Formula, Symmetry, Case, Functional, Remark, Result
third transition state in the aqueous cleavage of the Ge-Ge bond of Ge(OGeH3)3-GeH3 (a cluster model of germanium under its native oxide) by F⁻, -, "3 further explicit waters, etchant at 1 mol/L, associative path; at this point: Ge-O forms", B3LYP-D4/C-PCM, the vibrations don't confirm a saddle, distance between the central Ge and the leaving Ge 5.397 Å; magnitude of the imaginary wavenumber 28 cm^-1; incipient Ge–O bond length 3.291 Å; bond angle between the attacking and departing groups 38 deg
clean GaAs(110) with adsorbed N2, -, "coverage 0.74 per nm², intact", r2SCAN+rVV10, -, "q_ads (Bader, net) -0.02 e; VL shift upon adsorption -0.10 eV"
non-crystalline Ga-Zn oxide of metal composition Ga:Zn = 2:1, -, "Ga atom (bonded to 4 O at 1.80 to 1.93 Å) (the lower in coupling of 2 such), defect-free, quenched sample 5", r2SCAN with semicore states, such values missed their lab check; a learned potential made the glass, ⁷¹Ga quadrupole coupling constant (C_Q) -20.7 MHz
SiC, P6_3mc, "He interstitial at the C core of the vacancy-type Frank partial, 4H polytype, Burgers vector 1/4[0001], line along ⟨11-20⟩, fault plane (0001), lowest core structure found, one defect per 12.3 Å of line", dielectric-dependent r2SCAN hybrid on r2SCAN geometries, "the same calculation in r2SCAN missed its lab check in Si; the clean core has a lower form, which was corrected for; the core shifts or is rebuilt, so it depends on the defects' spacing", binding energy to the dislocation in charge state 0 (positive = attractive) 0.62 eV